Simulation summary

formula; space group; method; result; observed
InAs; P-6m2, no. 187; DFT (r2SCAN); "crystal density 6.983 g/cm^3; average distance from the As site to its 12 nearest neighbors 3.175 Å"; InAs (cubic -43m, F-43m): density 5672 kg/m³
Li2RuBr6; R-3, no. 148; rev-vdW-DF2; V/N 24.3 A^3/atom; -